clean Cu(111), surface Cu atom (bonded to 9 Cu, and to F of the adsorbate; 0.1 Å above the adsorbate-free surface's top heavy atom; one of 3 alike) beside intact adsorbed GeF4, θ = 1.14 nm⁻²; r2SCAN+rVV10 (remark: at best metastable, as a reacted form is lower); shortest bond length Cu-Cu 2.50 Å; longest bond length Cu-Cu 2.60 Å; bond length Cu-F (to the adsorbate) 2.02 Å